First-principles data

Crystal	System	Functional	Remark	Result
aluminum (110) surface, bare before adsorption, with 6.7 × 10¹⁴ I atoms/cm² adsorbed	reaction HI(g) → I(surface) + 1/2 H2(g), periodic surface cell, 0.90 nm² in area	rev-vdW-DF2//r²SCAN+rVV10	r2SCAN+rVV10 missed its lab check	mean reaction energy (from zero up to this coverage) -1.47 eV
decomposition of adsorbed CCHCHCHC to adsorbed CHCHC and adsorbed CHC on the Rh(211) surface	-	RPBE//rev-vdW-DF2	-	activation barrier from the adsorbed reactant 1.22 eV